W (110), bare, reaction [C6H6N]* + MoF6 → F* + [C6H6N]MoF5* at a full inhibitor layer of aniline (bound by aniline → C6H6N* + ½ H2; 2.7 per nm²), 1.48 nm² of surface per supercell by r2SCAN+rVV10 (remark: an unconfirmed saddle) -> reacting Mo-N distance at the transition state 2.48 Å, reacting Mo-F distance at the transition state 3.45 Å, reacting F-W distance at the transition state 2.32 Å, reacting N-W distance at the transition state 2.38 Å